With HSE, we obtain for Be on Ga's site next to Be on Ga's site in wurtzite GaN (P63mc) (charge -1, spin 1/2, about Cs symmetry, nucleus: Ga with 4 N at 1.93 to 1.96 Å, 1.94 Å from the atom with the most spin, mean of 2 alike) (remark: the isotropic part lacks core polarization) an A<sub>iso</sub>(⁶⁹Ga) of -108 MHz and an axial hyperfine coupling constant b of ⁶⁹Ga (with A∥ = a + 2b) of 1.49 MHz.